Cr2MnSnN (space group P4/mmm) by r²SCAN → number of electrons in occupied 5p states per Sn atom 3.2, Sn 5p-band center vs. EF (occupied states) -3.55 eV, number of electrons in occupied 2p states per N atom 4.3, N 2p-band center vs. EF (occupied states) -5.50 eV
BaPuN2 (space group P63/mmc) by r²SCAN → number of electrons in occupied 2p states per N atom 4.1, N 2p-band center vs. EF (occupied states) -2.32 eV
TiCoRhSi (space group F-43m) by r²SCAN → number of electrons in occupied 3d states per Ti atom 2.9, Ti 3d-band center vs. EF (occupied states) -3.04 eV, number of electrons in occupied 3d states per Co atom 7.8, Co 3d-band center vs. EF (occupied states) -2.79 eV, number of electrons in occupied 4d states per Rh atom 8.3, Rh 4d-band center vs. EF (occupied states) -4.04 eV
CaIn2SnO6 (space group R3) by r²SCAN → number of electrons in occupied 5p states per Sn atom 0.9, VBM-referenced center of mass of the occupied Sn 5p partial DOS -3.09 eV, number of electrons in occupied 2p states per O atom 5.0, VBM-referenced center of mass of the occupied O 2p partial DOS -1.64 eV
C9H13N5O3 (space group P-1) by r2SCAN+rVV10 → number of electrons in occupied 2p states per N atom 3.6, VBM-referenced center of mass of the occupied N 2p partial DOS -5.42 eV
C10H7Br2NO3S (space group P-1) by r2SCAN+rVV10 → number of electrons in occupied 2p states per N atom 3.5, VBM-referenced center of mass of the occupied N 2p partial DOS -5.77 eV, number of electrons in occupied 3p states per S atom 3.7, VBM-referenced center of mass of the occupied S 3p partial DOS -3.76 eV, number of electrons in occupied 4p states per Br atom 4.9, VBM-referenced center of mass of the occupied Br 4p partial DOS -2.63 eV
LaY2Ru (space group Pnma) by r²SCAN → number of electrons in occupied 5d states per La atom 2.4, La 5d-band center vs. EF (occupied states) -1.74 eV, number of electrons in occupied 4f states per La atom 0.2, La 4f-band center vs. EF (occupied states) -1.70 eV, number of electrons in occupied 4d states per Y atom 1.9, Y 4d-band center vs. EF (occupied states) -1.40 eV
CeFe4Sb12 (space group Im-3) by r²SCAN → number of electrons in occupied 5s states per Sb atom 1.7, Sb 5s-band center vs. EF (occupied states) -9.31 eV, number of electrons in occupied 5p states per Sb atom 3.3, Sb 5p-band center vs. EF (occupied states) -3.12 eV